Computed values

When a 2D sheet of GeAs2 (Pbam, No. 55) (layer count 2) is calculated with rVV10, the IP is 5.00 eV.
We ran GGA-PBEsol on Mg substituting for Ag in AgBi2O3F (P21/m) (1 in 4) and found that its calculated widest gap in the density of states around EF is 1.315 eV and its calculated E_LUMO − E_HOMO is 0.000 eV.